Calculated properties

When Rh1 Si2 (space group Fm-3m, No. 225) is calculated with GGA-PBEsol, the ΔHf is -0.6 eV/atom.

We ran r²SCAN+rVV10 on Mg2CdB2 (space group R-3m) and found that its ρ is 4.34 g/cm3, its signed distance to the hull of all other phases (positive above) is 28 meV per atom, its cohesive energy (E_coh) is 3.64 eV/atom and its total density of states (TDOS) at EF is 0.22 per eV per atom.

When Al1 Rh3 Zn2 (space group P4/mmm, No. 123) (spin-orbit: if heavy) is calculated with r²SCAN, the r2SCAN square-wire resistivity ρ (w = 8 nm, T = 300 K, any SOC correction included) is 14.5 μΩ·cm.

We ran r²SCAN on Al3 Cu2 (space group P6_3/mmc, No. 194) and found that its magnetic moment is 0.0 μB/atom.

When Bi2 Sb2 Sn1 (space group P-3m1, No. 164) is calculated with r²SCAN, the lowest plasma frequency ωp along any direction is 2.13 eV, the max. eigenvalue of the ωp tensor is 2.33 eV, the plasma frequency ωp along a is 2.33 eV, the unscreened plasma frequency along b is 2.33 eV, the c-axis plasma energy ħω_p is 2.13 eV and the vF (rms) is 6.21 10⁵ m/s.

We ran r²SCAN on As1 Ca1 Co6 Hf6 Pt1 Sb7 Ti1 (space group R3m, No. 160) and found that its ΔHf is -0.8 eV/atom.

When Rb2PtF6 (space group P-3m1) is calculated with r²SCAN0, of the electrons alone, at long wavelengths, the optical birefringence is 0.032 and the refractive index is 1.505. Experimentally, Rb2PtF6 (P-3m1) has a refractive index of 1.508 (single crystal, least principal value).

When O8 V3 Zr1 (space group Pc, No. 7) is calculated with r²SCAN+U, the calculated Eg (direct) is 0.78 eV.

We ran r²SCAN+rVV10 on Cu3 K2 Se3 (space group C2/m, No. 12) and found that its bulk modulus B0 is 35 GPa.

We ran TASK on F6 Ge2 Zn1 (space group P-3, No. 147) and found that its calculated TASK lowest direct band gap minus fundamental band gap is 0.61 eV.

When Ba1 Sb1 Te3 (space group P2_12_12_1, No. 19) is calculated with r²SCAN, the calculated band gap is 0.7 eV.

We ran Boltzmann equation in r²SCAN, with Mg's mass set to 209 on MgPo (space group F-43m) (temperature: 300, mass of: Mg, mass: 209.0) and found that its directionally averaged κL at room temperature from the r2SCAN phonon BTE with one element's mass altered is 4.93 W/m-K, its largest eigenvalue of κ_lat (r2SCAN, phonon BTE, T = 300 K, one element's mass altered) is 4.93 W/m-K, its κ_lat along the lowest-conductivity axis (T = 300 K, BTE, r²SCAN, mass of one atomic species changed) is 4.93 W/m-K, its ratio of maximum to minimum directional lattice thermal conductivity at room temperature from the Boltzmann transport equation with r2SCAN and an altered atomic mass for one element is 1.00, its κ_lat (avg., isotopically pure, 300 K, r2SCAN-BTE, mass of one element modified) is 5.09 W/m-K and its mean relative phonon linewidth at room temperature (BTE, r2SCAN, one element's mass changed) is 1.92 %.